Computed values

| compound | space group | functional | result |
|---|---|---|---|
| intermetallic Ni₃PtAl₄ | Im3̄m, cubic | GGA-PBEsol | electronic density of states near the Fermi level (within about 0.4 eV) 0.424 states/eV per atom; modulus of rigidity (Hill average) 67.94 GPa; E_Hill 180.9 GPa; highest phonon frequency at q = 0 for the cell used in the calculation 375.9 cm^-1; ΔH_mix relative to NiAl (Pm3̄m) and PtAl (Pm3̄m) 16.83 meV atom⁻¹; Poisson's ratio from the Hill-averaged bulk and shear moduli 0.332 |
| intermetallic Mg₃In | P6₃/mmc, hexagonal | GGA-PBEsol | electronic density of states near the Fermi level (within about 0.4 eV) 0.417 states/eV per atom; modulus of rigidity (Hill average) 13.71 GPa; E_Hill 37.15 GPa; C11 66.36 GPa; C12 32.73 GPa; C13 31.06 GPa |
| intermetallic RuRh₃ | Pm3̄m, cubic | optB86b-vdW | electronic density of states near the Fermi level (within about 0.4 eV) 1.275 states/eV per atom; alloy formation energy referenced to the Fm3̄m phases of rhodium and ruthenium 6.666 meV atom⁻¹ |
| strontium palladium arsenide (SrPd₂As₂) | Fmmm, orthorhombic | GGA-PBEsol | electronic density of states near the Fermi level (within about 0.4 eV) 0.418 states/eV per atom; modulus of rigidity (Hill average) 37.64 GPa; E_Hill 99.47 GPa; Poisson's ratio from the Hill-averaged bulk and shear moduli 0.322; longitudinal wave velocity of the polycrystalline aggregate 4.311 km/s; polycrystalline transverse sound velocity 2.211 km/s |
| intermetallic MoAu | Pm3̄m, cubic | DFT-LDA | electronic density of states near the Fermi level (within about 0.4 eV) 1.361 states/eV per atom; alloy formation energy referenced to the Im3̄m phases of molybdenum and gold 540.4 meV atom⁻¹ |
| intermetallic TaV₃ | Fm3̄m, cubic | DFT-LDA | electronic density of states near the Fermi level (within about 0.4 eV) 1.493 states/eV per atom; alloy formation energy referenced to the Im3̄m phases of vanadium and tantalum 43.56 meV atom⁻¹ |
| cubic zirconium monocarbide | - | r²SCAN+rVV10 | electronic density of states near the Fermi level (within about 0.4 eV) 0.134 states/eV per atom |
| tin tungsten oxide (SnW₃O₈) | Immm, orthorhombic | GGA-PBEsol | electronic density of states near the Fermi level (within about 0.4 eV) 0.431 states/eV per atom; modulus of rigidity (Hill average) 91.12 GPa; E_Hill 242.1 GPa; highest phonon frequency at q = 0 for the cell used in the calculation 816.2 cm^-1; Poisson's ratio from the Hill-averaged bulk and shear moduli 0.328; longitudinal wave velocity of the polycrystalline aggregate 6.103 km/s |